intermetallic Mg3IrCu (space group Cmcm) | r2SCAN | absorption cross section per particle volume (C_abs/V) for a small sphere immersed in water, 400 to 700 nm 22 μm²/μm³ | absorption cross section per particle volume (C_abs/V) for a small sphere immersed in water, 700 to 1350 nm 4.1 μm²/μm³